formula  space group  case  theory  remark  result
alpha-GaN  -  Ca-for-Ga substitution adjacent to a S-for-N substitution, total spin moment of 1 μB in the +1 charge state and 0 μB in the 0 charge state  r2SCAN  one charge would lose its carrier to a band; from an extrapolated curve; such barriers missed their lab check, and real ones can be far lower  electron capture barrier E_b (classical, CCD, initial charge state q = +1) 2.03 eV; hole capture barrier from Marcus theory (initial charge state 0) 0.09 eV
ZB GaAs  -  As-on-Ga antisite defect adjacent to the Ga vacancy, total spin moment of 0 μB in the -1 charge state and 1 μB in the -2 charge state  HSE06  such barriers missed their lab check, and real ones can be far lower  electron capture barrier E_b (classical, CCD, initial charge state q = -1) 0.00 eV; non-radiative electron-capture barrier by Marcus theory, starting from charge state -1 0.00 eV; hole capture barrier from Marcus theory (initial charge state -2) 1.86 eV
monoclinic HfO2  P21/c  C on O's site next to Si on Hf's site, on the O site with 3 Hf neighbours at a mean 2.08 Å, net spin 1 μB at charge +3 and 0 μB at charge +2  HSE06  it has rearranged away from the named sites; the host also self-traps holes; such barriers missed their lab check, and real ones can be far lower  classical activation energy for hole capture at charge +2, from the CC diagram 0.27 eV; hole capture barrier from Marcus theory (initial charge state +2) 0.27 eV
diamond cubic Si  Fd-3m  Al on Si's site next to interstitial C, net spin 0 μB at charge +1 and 1 μB at charge 0, in a metastable form at charge +1  HISS  the same atoms are lower as another defect; one charge would lose its carrier to a band; such barriers missed their lab check, and real ones can be far lower  classical activation energy for hole capture at charge 0, from the CC diagram 0.10 eV; hole capture barrier from Marcus theory (initial charge state 0) 0.10 eV
4H-SiC  P63mc  Ga on Si's site next to interstitial H, on the quasi-cubic site of Si, net spin 1 μB at charge -1 and 0 μB at charge -2  HISS  one charge is never the lowest (negative U); the pair isn't bound at some charges; from an extrapolated curve; such barriers missed their lab check, and real ones can be far lower  classical activation energy for hole capture at charge -2, from the CC diagram 0.75 eV
rutile TiO2  P42/mnm  Zn on Ti's site, net spin 1 μB at charge -1 and 0 μB at charge -2  HISS  one charge is never the lowest (negative U); depends on the cell's size; the host also self-traps holes; from an extrapolated curve; such barriers missed their lab check, and real ones can be far lower  classical activation energy for hole capture at charge -2, from the CC diagram 0.10 eV; hole capture barrier from Marcus theory (initial charge state -2) 0.09 eV
monoclinic ZrO2  P21/c  Se-for-O substitution, 4-coordinate O site, mean O–Zr bond length 2.21 Å, spin-only moments 0 μB (charge +6) and 1 μB (charge +5), charge +6 in a higher-lying local minimum  HISS  it has rearranged away from the named sites; one charge is never the lowest (negative U); an unsure charge correction; the carrier changes its orbital on the way; one vibration describes it poorly; the host also self-traps holes; such barriers missed their lab check, and real ones can be far lower  classical activation energy for hole capture at charge +5, from the CC diagram 0.29 eV; hole capture barrier from Marcus theory (initial charge state +5) 0.18 eV
α-quartz SiO2  P3221  F-for-O substitution adjacent to a S-for-O substitution, total magnetic moment 1 μB for q = 0 and 0 μB for q = -1, metastable configuration at q = -1  r2SCAN  one charge is never the lowest (negative U); one vibration describes it poorly; from an extrapolated curve; such barriers missed their lab check, and real ones can be far lower  classical activation energy for hole capture at charge -1, from the CC diagram 1.17 eV
monoclinic Ga2O3  -  Mo-for-Ga substitution, Ga site surrounded by 6 O atoms averaging 2.00 Å away, m_tot(q = +1) = 2 μB, m_tot(q = 0) = 3 μB  HSE06  from an extrapolated curve; such barriers missed their lab check, and real ones can be far lower  electron capture barrier E_b (classical, CCD, initial charge state q = +1) 0.00 eV
α-Al2O3  R-3c  C-for-Al substitution adjacent to the O vacancy, total magnetic moment 0 μB for q = +1 and 1 μB for q = 0, metastable configuration at q = +1  HSE06  it has rearranged away from the named sites; one charge is never the lowest (negative U); such barriers missed their lab check, and real ones can be far lower  electron capture barrier E_b (classical, CCD, initial charge state q = +1) 0.88 eV; non-radiative electron-capture barrier by Marcus theory, starting from charge state +1 0.79 eV; classical activation energy for hole capture at charge 0, from the CC diagram 0.88 eV; hole capture barrier from Marcus theory (initial charge state 0) 0.69 eV
HfZrO4  Pc  Y on Zr's site next to a vacancy of O, on the O site with 1 Hf + 2 Zr neighbours at a mean 2.11 Å, net spin 0 μB at charge +1 and 1 μB at charge 0  r2SCAN  the host also self-traps holes; such barriers missed their lab check, and real ones can be far lower  classical activation energy for hole capture at charge 0, from the CC diagram 1.08 eV; hole capture barrier from Marcus theory (initial charge state 0) 0.87 eV
rutile GeO2  P42/mnm  Mo-for-Ge substitution, total spin moment of 0 μB in the +2 charge state and 1 μB in the +1 charge state  r2SCAN  such barriers missed their lab check, and real ones can be far lower  electron capture barrier E_b (classical, CCD, initial charge state q = +2) 0.53 eV; non-radiative electron-capture barrier by Marcus theory, starting from charge state +2 0.75 eV; classical activation energy for hole capture at charge +1, from the CC diagram 0.18 eV; hole capture barrier from Marcus theory (initial charge state +1) 0.18 eV
indium gallium zinc oxide (InGaZnO4)  P2/m  Hf-for-In substitution adjacent to an O interstitial, cation-ordered model, 6-fold O-coordinated In site, mean neighbour distance 2.19 Å, spin moment 1 μB at charge 0 and 0 μB at charge -1  HSE06  one charge is never the lowest (negative U); from an extrapolated curve; such barriers missed their lab check, and real ones can be far lower  classical activation energy for hole capture at charge -1, from the CC diagram 0.28 eV
c-In2O3  -  F-for-O substitution adjacent to the In vacancy, In site surrounded by 6 O atoms averaging 2.19 Å away, m_tot(q = +2) = 2 μB, m_tot(q = +1) = 1 μB  HISS  the same atoms are lower as another defect; such barriers missed their lab check, and real ones can be far lower  electron capture barrier E_b (classical, CCD, initial charge state q = +2) 0.27 eV; non-radiative electron-capture barrier by Marcus theory, starting from charge state +2 0.29 eV
rutile SnO2  -  Sn vacancy, total magnetic moment 0 μB for q = 0 and 1 μB for q = -1, metastable configuration at q = 0  r2SCAN  the same atoms are lower as another defect; a lower electronic state was found; one vibration describes it poorly; such barriers missed their lab check, and real ones can be far lower  classical activation energy for hole capture at charge -1, from the CC diagram 0.07 eV
C  Fd-3m  substitutional Y, total spin moment of 1 μB in the +2 charge state and 0 μB in the +1 charge state  r2SCAN  may be a broken-symmetry spin state; the spin is unsure; one charge would lose its carrier to a band; such barriers missed their lab check, and real ones can be far lower  classical activation energy for hole capture at charge +1, from the CC diagram 0.21 eV; hole capture barrier from Marcus theory (initial charge state +1) 0.21 eV